- Au diffusion in bulk fcc Ir: r²SCAN (remark: this method missed its lab check) energy difference between substitutional Au and the most stable state of Au there 0.00 eV, excess energy of the Au_Ir–V_Ir defect complex over the most favorable Au state there 1.33 eV